Computed values

triclinic CuHg2BSeS3 (P1); r2SCAN; energy of mixing ΔE_mix (reference states: CuHg2BS4 and CuHg2BSe4, both in space group I-4): 0.063 meV per atom